DFT results

| Crystal | Case | Functional | Remark | a<sub>iso</sub>(²⁷Al) [MHz] | b(²⁷Al) = (A<sub>∥</sub> − A<sub>iso</sub>)/2 [MHz] |
|---|---|---|---|---|---|
| aluminum nitride (AlN) | native nitrogen interstitial next to a zirconium substitutional on aluminum, charge +1, spin 1/2, about C1 symmetry, nucleus: Al with 4 N at 1.85 to 1.87 Å, 2.7 Å from the atom with the most spin | DD-PBE0 on HSE06 geometries | the isotropic part lacks core polarization | 61.7 | 7.52 |